Simulation summary

We ran B3LYP-D4/C-PCM with no outer waters on aqueous [Cu(CN)2(H2O)2]⁻ (roughly seesaw, singlet, ligand bound by 2 C; ligand, in any protonation state: cyanide) and found that its O–H bond length for the most positively charged H is 0.970 Å, its zero-point energy is 158.2 kJ mol⁻¹ and its coordination number of Cu is 4.

We ran B3LYP-D4/C-PCM with no outer waters on [Au(H₂O)₂]⁺(aq) (linear, S = 0) and found that its O–H bond length for the most positively charged H is 0.975 Å, its zero-point energy is 132.3 kJ mol⁻¹, its ν_sym(Au–ligand) in the harmonic approximation is 413 cm-1 and its coordination number of Au is 2.

When aqueous [WO2(C2O4)(OH)(H2O)]⁻ (distorted octahedral, singlet, ligand bound by 2 carboxyl O; ligand, in any protonation state: oxalate) is calculated with B3LYP-D4/C-PCM with no outer waters, the O–H bond length for the most positively charged H is 0.971 Å, the zero-point energy is 184.4 kJ mol⁻¹ and the coordination number of W is 6.

We ran B3LYP-D4/C-PCM with no outer waters on [Fe(OH)(H₂O)₅]⁺(aq) (octahedral coordination, spin multiplicity 5) and found that its O–H bond length for the most positively charged H is 0.971 Å, its zero-point energy is 345.4 kJ mol⁻¹ and its coordination number of Fe is 6.

We ran B3LYP-D4/C-PCM with no outer waters on aqueous [Ru(HPO4)(H2O)5]⁺ (octahedral, doublet, ligand bound by 1 phosphoryl O, protonated at phosphoryl O; ligand, in any protonation state: phosphate) and found that its O–H bond length for the most positively charged H is 0.974 Å, its zero-point energy is 409.5 kJ mol⁻¹ and its coordination number of Ru is 6.

When aqueous [NiF(H2O)5]⁺ (octahedral, triplet) is calculated with B3LYP-D4/C-PCM with no outer waters, the O–H bond length for the most positively charged H is 0.971 Å, the zero-point energy is 327.8 kJ mol⁻¹ and the coordination number of Ni is 6.

When [MnF₃(H₂O)₃]⁻(aq) (distorted octahedral, sextet) is calculated with B3LYP-D4/C-PCM with no outer waters, the O–H bond length for the most positively charged H is 0.970 Å, the zero-point energy is 198.0 kJ mol⁻¹ and the coordination number of Mn is 6.

When the water-solvated [Zr(NH₂O)(OH)₃(H₂O)₂] complex (distorted pentagonal bipyramidal, singlet, ligand bound by 1 O on N and 1 amine N; ligand, in any protonation state: hydroxylamine) is calculated with B3LYP-D4/C-PCM with no outer waters, the O–H bond length for the most positively charged H is 0.971 Å, the zero-point energy is 305.5 kJ mol⁻¹ and the coordination number of Zr is 7.

We ran B3LYP-D4/C-PCM with no outer waters on [NbO(C₆H₄O₂)(OH)₂(H₂O)]⁻(aq) (distorted octahedral, singlet, ligand bound by 2 phenolic O; ligand, in any protonation state: catecholate) and found that its O–H bond length for the most positively charged H is 0.970 Å, its zero-point energy is 365.5 kJ mol⁻¹ and its coordination number of Nb is 6.

We ran B3LYP-D4/C-PCM with no outer waters on the water-solvated [LaF₃(H₂O)₅] complex (distorted dodecahedral, singlet) and found that its O–H bond length for the most positively charged H is 0.970 Å, its zero-point energy is 320.1 kJ mol⁻¹ and its coordination number of La is 8.

We ran B3LYP-D4/C-PCM with no outer waters on H₄P₂O₇ in aqueous solution (singlet, closed by a hydrogen bond from an acidic OH to another of its oxygens, protonated at phosphoryl O ×4; ligand, in any protonation state: pyrophosphate) and found that its O–H bond length for the most positively charged H is 0.976 Å and its zero-point energy is 192.0 kJ mol⁻¹.

When aqueous-phase [Ni(NH₂OH)₃(H₂O)₃]2+ (octahedral, triplet, ligand bound by 3 amine N, protonated at O on N ×3; ligand, in any protonation state: hydroxylamine) is calculated with B3LYP-D4/C-PCM with no outer waters, the O–H bond length for the most positively charged H is 0.971 Å, the zero-point energy is 535.3 kJ mol⁻¹ and the coordination number of Ni is 6.

We ran B3LYP-D4/C-PCM with no outer waters on aqueous [InF5(H2O)]²⁻ (octahedral, singlet) and found that its O–H bond length for the most positively charged H is 0.972 Å, its zero-point energy is 82.3 kJ mol⁻¹ and its coordination number of In is 6.

We ran B3LYP-D4/C-PCM with no outer waters on the water-solvated [Hf(C₆H₄O₂)(OH)₂(H₂O)₂] complex (distorted octahedral, singlet, ligand bound by 2 phenolic O; ligand, in any protonation state: catecholate) and found that its O–H bond length for the most positively charged H is 0.971 Å, its zero-point energy is 415.5 kJ mol⁻¹ and its coordination number of Hf is 6.

We ran B3LYP-D4/C-PCM with no outer waters on aqueous [VF4(H2O)2]⁻ (octahedral, triplet) and found that its O–H bond length for the most positively charged H is 0.971 Å, its zero-point energy is 145.9 kJ mol⁻¹ and its coordination number of V is 6.

When [MoF₃(OH)₃]²⁻ in aqueous solution (octahedral triplet, two unpaired electrons) is calculated with B3LYP-D4/C-PCM with no outer waters (remark: a species may have a lower form), the O–H bond length for the most positively charged H is 0.971 Å, the zero-point energy is 115.0 kJ mol⁻¹ and the coordination number of Mo is 6.

When [Co(H₂O₂)(O₂)(H₂O)₄]⁺(aq) (octahedral, quintet, ligand bound by 1 O and 1 OH, protonated at O and coordinated O; ligand, in any protonation state: peroxide) is calculated with B3LYP-D4/C-PCM with no outer waters (remark: a ligand is largely a radical, so the oxidation state is only formal), the O–H bond length for the most positively charged H is 0.972 Å, the zero-point energy is 347.0 kJ mol⁻¹ and the coordination number of Co is 6.

We ran B3LYP-D4/C-PCM with no outer waters on aqueous-phase [Al(C₂F₃O₂)(H₂O)₅]2+ (octahedral, singlet, ligand bound by 1 carboxyl O; ligand, in any protonation state: trifluoroacetate) and found that its O–H bond length for the most positively charged H is 0.972 Å, its zero-point energy is 408.6 kJ mol⁻¹ and its coordination number of Al is 6.

We ran B3LYP-D4/C-PCM with no outer waters on aqueous [MoO2(C3H3O4)(OH)(H2O)] (distorted octahedral, singlet, ligand bound by 2 carboxyl O, protonated at carboxyl O; ligand, in any protonation state: malonate) and found that its O–H bond length for the most positively charged H is 0.978 Å, its zero-point energy is 292.7 kJ mol⁻¹ and its coordination number of Mo is 6.

We ran B3LYP-D4/C-PCM with no outer waters on aqueous [TiCl3(H2O)3]⁺ (octahedral, singlet) and found that its O–H bond length for the most positively charged H is 0.974 Å, its zero-point energy is 204.9 kJ mol⁻¹ and its coordination number of Ti is 6.

When [TeO(C₂O₄)(OH)₃]⁻(aq) (distorted octahedral, singlet, ligand bound by 2 carboxyl O; ligand, in any protonation state: oxalate) is calculated with B3LYP-D4/C-PCM with no outer waters, the O–H bond length for the most positively charged H is 0.976 Å, the zero-point energy is 182.2 kJ mol⁻¹ and the coordination number of Te is 6.

When [IrCl₄(H₂O)₂]⁻(aq) (singlet with an octahedral ligand arrangement) is calculated with B3LYP-D4/C-PCM with no outer waters, the O–H bond length for the most positively charged H is 0.974 Å, the zero-point energy is 146.6 kJ mol⁻¹ and the coordination number of Ir is 6.

When aqueous [Mn(HO2)(OH)(H2O)4] (octahedral, sextet, ligand bound by 1 O, protonated at O; ligand, in any protonation state: peroxide) is calculated with B3LYP-D4/C-PCM with no outer waters, the O–H bond length for the most positively charged H is 0.971 Å, the zero-point energy is 323.6 kJ mol⁻¹ and the coordination number of Mn is 6.

When aqueous [SrCl(H2O)7]⁺ (square antiprismatic, singlet) is calculated with B3LYP-D4/C-PCM with no outer waters, the O–H bond length for the most positively charged H is 0.970 Å, the zero-point energy is 431.9 kJ mol⁻¹ and the coordination number of Sr is 8.

We ran B3LYP-D4/C-PCM with no outer waters on aqueous [TiF(H2O)5]³⁺ (octahedral, singlet) and found that its O–H bond length for the most positively charged H is 0.977 Å, its zero-point energy is 330.6 kJ mol⁻¹ and its coordination number of Ti is 6.

We ran B3LYP-D4/C-PCM with no outer waters on [Au(S₂O₃)(H₂O)]⁻(aq) (linear, singlet, ligand bound by 1 S; ligand, in any protonation state: thiosulfate) and found that its O–H bond length for the most positively charged H is 0.973 Å, its zero-point energy is 103.4 kJ mol⁻¹ and its coordination number of Au is 2.

We ran B3LYP-D4/C-PCM with no outer waters on aqueous [Ge(C2H4NO2)(OH)3] (trigonal bipyramidal, singlet, ligand bound by 1 O on N and 1 carbonyl O, protonated at amide N; ligand, in any protonation state: acetohydroxamate) and found that its O–H bond length for the most positively charged H is 0.971 Å, its zero-point energy is 287.2 kJ mol⁻¹ and its coordination number of Ge is 5.

We ran B3LYP-D4/C-PCM with no outer waters on aqueous [Zr(C10H12N2O8)(H2O)2] (dodecahedral, singlet, ligand bound by 2 amine N and 4 carboxyl O; ligand, in any protonation state: ethylenediaminetetraacetate) and found that its O–H bond length for the most positively charged H is 0.972 Å, its zero-point energy is 759.1 kJ mol⁻¹ and its coordination number of Zr is 8.

We ran B3LYP-D4/C-PCM with no outer waters on [PtCl₃(OH)]²⁻ in aqueous solution (singlet, square-planar structure) and found that its O–H bond length for the most positively charged H is 0.970 Å, its zero-point energy is 42.5 kJ mol⁻¹ and its coordination number of Pt is 4.

We ran B3LYP-D4/C-PCM with no outer waters on the water-solvated [Te(OH)₆] complex (singlet with an octahedral ligand arrangement) and found that its O–H bond length for the most positively charged H is 0.975 Å, its zero-point energy is 211.6 kJ mol⁻¹, its ν_sym(Te–ligand) in the harmonic approximation is 566 cm-1 and its coordination number of Te is 6.

We ran B3LYP-D4/C-PCM with no outer waters on [SnCl₂(OH)₄]²⁻ in aqueous solution (singlet with an octahedral ligand arrangement) and found that its O–H bond length for the most positively charged H is 0.969 Å, its zero-point energy is 138.2 kJ mol⁻¹ and its coordination number of Sn is 6.

When [Ba(NH₃)(OH)(H₂O)₆]⁺(aq) (distorted square antiprismatic, singlet) is calculated with B3LYP-D4/C-PCM with no outer waters, the O–H bond length for the most positively charged H is 0.970 Å, the zero-point energy is 488.1 kJ mol⁻¹ and the coordination number of Ba is 8.